r2SCAN gives an In atom (bonded to 6 O; 3.78 Å from the defect) at an O vacancy holding two H (charge +2; as one H on metal and a hydroxyl; the missing O was bonded to 1 In and 2 Ga; nearest metals In at 2.0 Å, Ga at 2.2 Å, Ga at 2.2 Å, Ga at 3.2 Å and In at 3.3 Å) in amorphous In-Ga-O with In:Ga = 1:1 (remark: not checked against measurements; a learned potential made the glass; the structure isn't a minimum in HSE06; without the cell's charged background, about 0.2 eV higher per unit of positive charge; with the core hole its sign may differ) an In 1s BE shift (initial state only) vs. mean In BE of the defect-free film of -0.04 eV and an initial-state In 1s core-level binding energy shift relative to the same atom in the defect-free structure of 0.14 eV.
rev-vdW-DF2 gives the reaction of adsorbed Ta(NH)F3 with adsorbed H to form adsorbed Ta(NH)F2 and HF on the N-terminated (10-11) surface of ε-TaN (remark: this method missed its lab check; only an estimate, as no saddle converged; a reactant or product has no intact minimum) a reaction barrier referenced to the separately adsorbed reactants of 2.77 eV.
r2SCAN + a Boltzmann size-effect model gives Ti2AlN MAX phase (single-crystalline, (11-20) top surface, in-plane current with I ⟂ [1-100], specularity parameter p = 0 at all surfaces) (remark: not checked against measurements; its bulk resistivity comes from a calculation that missed its lab check) a thin-film resistivity at 295 K and 5 nm thickness of 33.5 uOhm cm, a thin-film resistivity at 295 K and 10 nm thickness of 29.0 uOhm cm and a thin-film resistivity at 295 K and 20 nm thickness of 26.5 uOhm cm.
r2SCAN ΔSCF gives the complex formed by a carbon dopant on a silicon site and lithium at an interstitial site in quartz (SiO2) (No. 154) (charge -1, atom: C with 2 O at 1.33 to 1.36 Å, part of the defect) (remark: such values missed their lab check) a C 1s core-level binding energy shift relative to substitutional C on the Si site in charge state 0 of -5.68 eV, an initial-state contribution to the C 1s core-level shift relative to substitutional C on the Si site in charge state 0 of -5.34 eV and a final-state relaxation contribution to the C 1s BE shift (reference: C on the Si sublattice at charge 0) of -0.34 eV.
RPBE//r2SCAN+rVV10 predicts that the reaction O-H* + Hf(NEt2)4 → O-Hf(NEt2)3* + HNEt2 (first ligand exchange) on hydroxyl-covered α-Al2O3(0001) surface bearing 15.3 bridging OH groups nm⁻² (1.37 nm² simulation cell) (remark: not checked against measurements; includes a rearrangement after desorption; other bonds change too) has a desorption energy of the gas-phase product of -2.39 eV.
ωB97M-V//ωB97X-D3(BJ) gives the gas-phase dissociative ionization e⁻ + AsH(tBu) → AsH + tBu⁺ + 2 e⁻ (remark: not checked against measurements) a thermochemical onset at 0 K of 8.83 eV.
r2SCAN-D4//PBE0-D3(BJ) predicts that the gas-phase reaction SbH2(OEt) → SbH3 + MeCHO (remark: not checked against measurements) has a one-step activation enthalpy at 298 K of 208.4 kJ mol⁻¹.
PBEsol predicts that the band of the in-plane vibration of H bonded to three Ru (the higher in wavenumber of 2 such; one mode per cell) at the reacting site before the step OMe* + H* → MeOH (earlier: MeOH dissociates at a bond to H) on uncovered (0001) face of ruthenium (slab model with a cell area of 1.0 nm²) (remark: not checked against measurements) has an infrared intensity per cell for polarization perpendicular to the surface of 0.1 km/mol.